DFT results

Ag5Ga4Zn2 (space group C2/m, No. 12) / r²SCAN / nearest neighbours (Ag–Ga) 2.68 Å / nearest neighbours (Ag–Zn) 2.70 Å